Calculated properties

We ran r2SCAN with half a core hole on an O atom (of a hydroxyl; neighbours In at 2.26 Å (which has 6 O), In at 2.32 Å (6 O); H at 0.973 Å; 0.97 Å from the defect) at interstitial H (charge +1; as a hydroxyl; nearest metals In at 2.5 Å, Ga at 2.6 Å, In at 2.6 Å, Ga at 2.8 Å and In at 2.8 Å) in amorphous indium gallium oxide with an atomic In:Ga ratio of 2:1 (1 eV smearing, energy calibration from the experimental ZnO peak position) (remark: such values missed their lab check; a learned potential made the glass) and found that its onset of the O K-edge absorption (where the cross-section reaches 0.25 Mb) is 532.99 eV, its centroid of the O K-edge absorption (over 528 to 548 eV) is 539.43 eV, its peak energy of the O K-edge absorption (1st of 2 peaks) is 535.8 eV and its peak energy of the O K-edge absorption (2nd of 2 peaks) is 539.5 eV.
We ran LAK with a full core hole on r2SCAN geometries on a hydroxyl's O at interstitial H (charge +1) in non-crystalline InGaZnO4 (remark: such values missed their lab check; a learned potential made the glass; some sites aren't minima in HSE06; some sites include a lasting rearrangement of the glass) and found that its onset of the O K-edge absorption (where the cross-section reaches 0.25 Mb, with 1 eV broadening, calibrated to ZnO's measured peak, mean over the 12 sites where it's bonded to 1 In and 2 Zn) is 533.71 eV, its centroid of the O K-edge absorption (over 528 to 548 eV, with 1 eV broadening, calibrated to ZnO's measured peak, mean over 66 sites) is 539.41 eV, its centroid of the O K-edge absorption (over 528 to 548 eV, with 1 eV broadening, calibrated to ZnO's measured peak, lowest of 66 sites) is 538.92 eV, its centroid of the O K-edge absorption (over 528 to 548 eV, with 1 eV broadening, calibrated to ZnO's measured peak, highest of 66 sites) is 540.10 eV and its scatter (1σ) of the centroid of the O K-edge absorption (over 66 sites) is 0.24 eV.
When an O atom (neighbours Ga at 1.90 Å (which has 4 O), Ga at 1.93 Å (4 O), Ga at 1.94 Å (5 O)) in amorphous multicomponent oxide with In, Ga and Zn cations in a mole ratio of 1:4:1 (quenched structure 7, no defects, broadening of 1 eV, energy axis shifted so the ZnO peak matches experiment) is calculated with r2SCAN with half a core hole (remark: such values missed their lab check; a learned potential made the glass), the onset of the O K-edge absorption (where the cross-section reaches 0.25 Mb) is 532.84 eV, the centroid of the O K-edge absorption (over 528 to 548 eV) is 539.16 eV, the peak energy of the O K-edge absorption (1st of 2 peaks) is 537.2 eV and the peak energy of the O K-edge absorption (2nd of 2 peaks) is 540.5 eV.
We ran r2SCAN with a full core hole on an O atom (neighbours Ga at 1.75 Å (which has 3 O), Zn at 1.98 Å (4 O), In at 2.25 Å (6 O); 3.41 Å from the defect) at an O vacancy (charge +2; the missing O was bonded to 2 In and 1 Ga; nearest metals Ga at 2.4 Å, In at 2.4 Å, In at 2.4 Å, Zn at 3.0 Å and In at 3.6 Å) in amorphous In-Ga-Zn oxide (In:Ga:Zn = 1:2:1) (1 eV broadening, energy scale calibrated to ZnO's measured peak) (remark: such values missed their lab check; a learned potential made the glass) and found that its onset of the O K-edge absorption (where the cross-section reaches 0.25 Mb) is 530.47 eV, its centroid of the O K-edge absorption (over 528 to 548 eV) is 538.20 eV, its peak energy of the O K-edge absorption (1st of 4 peaks) is 531.0 eV, its peak energy of the O K-edge absorption (2nd of 4 peaks) is 534.6 eV, its peak energy of the O K-edge absorption (3rd of 4 peaks) is 537.9 eV and its peak energy of the O K-edge absorption (4th of 4 peaks) is 543.8 eV.
We ran r2SCAN with half a core hole on an O atom (neighbours Ga at 1.80 Å (which has 4 O), Ga at 1.92 Å (4 O), In at 2.22 Å (6 O); 3.12 Å from the defect) at an O vacancy (charge 0; the missing O was bonded to 3 Ga; nearest metals Ga at 1.5 Å, Ga at 1.6 Å, Ga at 2.6 Å, In at 3.1 Å and Ga at 3.4 Å) in amorphous indium gallium oxide with an atomic In:Ga ratio of 1:2 (1 eV smearing, energy calibration from the experimental ZnO peak position) (remark: such values missed their lab check; a learned potential made the glass) and found that its onset of the O K-edge absorption (where the cross-section reaches 0.25 Mb) is 532.43 eV, its centroid of the O K-edge absorption (over 528 to 548 eV) is 539.01 eV, its peak energy of the O K-edge absorption (1st of 3 peaks) is 534.4 eV, its peak energy of the O K-edge absorption (2nd of 3 peaks) is 539.2 eV and its peak energy of the O K-edge absorption (3rd of 3 peaks) is 546.7 eV.
We ran r2SCAN with half a core hole on an O atom (neighbours Zn at 1.90 Å (which has 4 O), In at 2.10 Å (5 O), In at 2.15 Å (6 O)) in amorphous indium zinc oxide with an atomic In:Zn ratio of 2:1 (quenched structure 2, no defects, broadening of 1 eV, energy axis shifted so the ZnO peak matches experiment) (remark: such values missed their lab check; a learned potential made the glass) and found that its onset of the O K-edge absorption (where the cross-section reaches 0.25 Mb) is 531.23 eV, its centroid of the O K-edge absorption (over 528 to 548 eV) is 538.08 eV, its peak energy of the O K-edge absorption (1st of 2 peaks) is 534.0 eV and its peak energy of the O K-edge absorption (2nd of 2 peaks) is 537.6 eV.
When an O atom (neighbours Ga at 1.80 Å (which has 4 O), Ga at 1.91 Å (5 O), In at 2.08 Å (5 O)) in amorphous multicomponent oxide with In, Ga and Zn cations in a mole ratio of 4:1:1 (quenched structure 6, no defects, broadening of 1 eV, energy axis shifted so the ZnO peak matches experiment) is calculated with r2SCAN with half a core hole (remark: such values missed their lab check; a learned potential made the glass), the onset of the O K-edge absorption (where the cross-section reaches 0.25 Mb) is 532.34 eV, the centroid of the O K-edge absorption (over 528 to 548 eV) is 539.32 eV, the peak energy of the O K-edge absorption (1st of 3 peaks) is 535.0 eV, the peak energy of the O K-edge absorption (2nd of 3 peaks) is 537.4 eV and the peak energy of the O K-edge absorption (3rd of 3 peaks) is 541.0 eV.
We ran r2SCAN with a full core hole on an O atom (of a hydroxyl; neighbours Zn at 2.02 Å (which has 4 O), In at 2.15 Å (6 O), In at 2.26 Å (6 O); H at 1.003 Å; 1.0 Å from the defect) at interstitial H (charge +1; as a hydroxyl; nearest metals Zn at 2.2 Å, Zn at 2.5 Å, In at 2.6 Å, In at 2.6 Å and In at 2.8 Å) in amorphous indium zinc oxide with an atomic In:Zn ratio of 1:2 (1 eV smearing, energy calibration from the experimental ZnO peak position) (remark: such values missed their lab check; a learned potential made the glass) and found that its onset of the O K-edge absorption (where the cross-section reaches 0.25 Mb) is 533.49 eV, its centroid of the O K-edge absorption (over 528 to 548 eV) is 539.68 eV, its peak energy of the O K-edge absorption (1st of 2 peaks) is 534.8 eV and its peak energy of the O K-edge absorption (2nd of 2 peaks) is 539.1 eV.
We ran LAK with a full core hole on r2SCAN geometries on an O atom (neighbours Zn at 1.86 Å (which has 3 O), In at 2.15 Å (6 O), In at 2.17 Å (6 O), In at 2.31 Å (5 O); 2.54 Å from the defect) at an O vacancy (charge 0; the missing O was bonded to 2 In, 1 Ga and 1 Zn; nearest metals Ga at 1.7 Å, In at 2.1 Å, In at 2.4 Å, Zn at 2.7 Å and Zn at 2.9 Å) in amorphous multicomponent oxide with In, Ga and Zn cations in a mole ratio of 2:1:3 (1 eV smearing, energy calibration from the experimental ZnO peak position) (remark: such values missed their lab check; a learned potential made the glass; it may ionize in a larger cell) and found that its onset of the O K-edge absorption (where the cross-section reaches 0.25 Mb) is 531.62 eV, its centroid of the O K-edge absorption (over 528 to 548 eV) is 538.57 eV, its peak energy of the O K-edge absorption (1st of 3 peaks) is 534.0 eV, its peak energy of the O K-edge absorption (2nd of 3 peaks) is 536.8 eV and its peak energy of the O K-edge absorption (3rd of 3 peaks) is 541.6 eV.
When an O atom (neighbours Zn at 1.88 Å (which has 4 O), Zn at 1.89 Å (4 O), Zn at 1.90 Å (5 O)) in amorphous gallium zinc oxide with an atomic Ga:Zn ratio of 1:2 (quenched structure 1, no defects, broadening of 1 eV, energy axis shifted so the ZnO peak matches experiment) is calculated with LAK with a full core hole on r2SCAN geometries (remark: such values missed their lab check; a learned potential made the glass), the onset of the O K-edge absorption (where the cross-section reaches 0.25 Mb) is 531.62 eV, the centroid of the O K-edge absorption (over 528 to 548 eV) is 538.44 eV, the peak energy of the O K-edge absorption (1st of 3 peaks) is 536.0 eV, the peak energy of the O K-edge absorption (2nd of 3 peaks) is 541.2 eV and the peak energy of the O K-edge absorption (3rd of 3 peaks) is 543.3 eV.
When an O atom (neighbours In at 2.08 Å (which has 5 O), Ga at 2.11 Å (5 O), In at 2.14 Å (5 O), Zn at 2.14 Å (4 O); 2.79 Å from the defect) at an O vacancy (charge +2; the missing O was bonded to 1 In, 1 Ga and 1 Zn; nearest metals Zn at 2.3 Å, In at 2.4 Å, Ga at 2.6 Å, In at 3.0 Å and In at 3.2 Å) in amorphous In-Ga-Zn oxide (In:Ga:Zn = 2:3:1) (1 eV broadening, energy scale calibrated to ZnO's measured peak) is calculated with r2SCAN with a full core hole (remark: such values missed their lab check; a learned potential made the glass; includes a lasting rearrangement of the glass), the onset of the O K-edge absorption (where the cross-section reaches 0.25 Mb) is 531.30 eV, the centroid of the O K-edge absorption (over 528 to 548 eV) is 538.29 eV, the peak energy of the O K-edge absorption (1st of 2 peaks) is 532.9 eV and the peak energy of the O K-edge absorption (2nd of 2 peaks) is 539.4 eV.
When an O atom (neighbours Ga at 1.83 Å (which has 4 O), Ga at 1.96 Å (5 O), Ga at 1.97 Å (5 O)) in amorphous gallium zinc oxide with an atomic Ga:Zn ratio of 5:1 (quenched structure 7, no defects, broadening of 1 eV, energy axis shifted so the ZnO peak matches experiment) is calculated with LAK with a full core hole on r2SCAN geometries (remark: such values missed their lab check; a learned potential made the glass), the onset of the O K-edge absorption (where the cross-section reaches 0.25 Mb) is 532.04 eV, the centroid of the O K-edge absorption (over 528 to 548 eV) is 539.06 eV, the peak energy of the O K-edge absorption (1st of 2 peaks) is 533.9 eV and the peak energy of the O K-edge absorption (2nd of 2 peaks) is 541.2 eV.
When an O atom (neighbours Ga at 1.84 Å (which has 4 O), Zn at 1.95 Å (4 O), Ga at 1.96 Å (5 O); 2.96 Å from the defect) at an O vacancy (charge 0; the missing O was bonded to 1 In, 1 Ga and 2 Zn; nearest metals In at 1.4 Å, Zn at 1.8 Å, Zn at 2.6 Å, Ga at 3.0 Å and Ga at 3.6 Å) in amorphous multicomponent oxide with In, Ga and Zn cations in a mole ratio of 3:1:2 (1 eV smearing, energy calibration from the experimental ZnO peak position) is calculated with r2SCAN with half a core hole (remark: such values missed their lab check; a learned potential made the glass), the onset of the O K-edge absorption (where the cross-section reaches 0.25 Mb) is 532.37 eV, the centroid of the O K-edge absorption (over 528 to 548 eV) is 538.89 eV and the peak energy of the O K-edge absorption (the only peak) is 534.9 eV.
When an O atom (neighbours Ga at 2.01 Å (which has 4 O), In at 2.17 Å (5 O), In at 2.19 Å (6 O), In at 2.22 Å (5 O); 1.63 Å from the defect) at an O vacancy (charge +2; the missing O was bonded to 4 In; nearest metals In at 2.1 Å, In at 2.2 Å, In at 2.2 Å, In at 2.2 Å and Ga at 3.4 Å) in amorphous In-Ga oxide (In:Ga = 1:1) (1 eV broadening, energy scale calibrated to ZnO's measured peak) is calculated with r2SCAN with a full core hole (remark: such values missed their lab check; a learned potential made the glass), the onset of the O K-edge absorption (where the cross-section reaches 0.25 Mb) is 532.08 eV, the centroid of the O K-edge absorption (over 528 to 548 eV) is 538.24 eV, the peak energy of the O K-edge absorption (1st of 4 peaks) is 533.7 eV, the peak energy of the O K-edge absorption (2nd of 4 peaks) is 536.8 eV, the peak energy of the O K-edge absorption (3rd of 4 peaks) is 541.2 eV and the peak energy of the O K-edge absorption (4th of 4 peaks) is 546.7 eV.
We ran r2SCAN with a full core hole on an O atom (neighbours Ga at 1.83 Å (which has 4 O), Zn at 1.89 Å (3 O), In at 2.11 Å (5 O); 3.67 Å from the defect) at an O vacancy (charge +2; the missing O was bonded to 1 In and 2 Zn; nearest metals Zn at 2.0 Å, Zn at 2.4 Å, In at 2.7 Å, Ga at 3.1 Å and Ga at 3.5 Å) in amorphous In-Ga-Zn oxide (In:Ga:Zn = 1:1:2) (1 eV broadening, energy scale calibrated to ZnO's measured peak) (remark: such values missed their lab check; a learned potential made the glass) and found that its onset of the O K-edge absorption (where the cross-section reaches 0.25 Mb) is 531.94 eV, its centroid of the O K-edge absorption (over 528 to 548 eV) is 538.80 eV, its peak energy of the O K-edge absorption (1st of 5 peaks) is 533.0 eV, its peak energy of the O K-edge absorption (2nd of 5 peaks) is 534.7 eV, its peak energy of the O K-edge absorption (3rd of 5 peaks) is 537.3 eV and its peak energy of the O K-edge absorption (4th of 5 peaks) is 539.9 eV.
When an O atom (neighbours Zn at 1.96 Å (which has 5 O), In at 2.09 Å (5 O), In at 2.14 Å (5 O), In at 2.40 Å (6 O)) in amorphous multicomponent oxide with In, Ga and Zn cations in a mole ratio of 5:1:6 (1 eV broadening applied, energies calibrated with the experimental ZnO peak, for defect-free quenched realization 7 after reorganising to a lower-energy structure) is calculated with r2SCAN with half a core hole (remark: such values missed their lab check; a learned potential made the glass), the onset of the O K-edge absorption (where the cross-section reaches 0.25 Mb) is 531.05 eV, the centroid of the O K-edge absorption (over 528 to 548 eV) is 538.70 eV, the peak energy of the O K-edge absorption (1st of 6 peaks) is 532.8 eV, the peak energy of the O K-edge absorption (2nd of 6 peaks) is 534.8 eV, the peak energy of the O K-edge absorption (3rd of 6 peaks) is 538.1 eV and the peak energy of the O K-edge absorption (4th of 6 peaks) is 540.4 eV.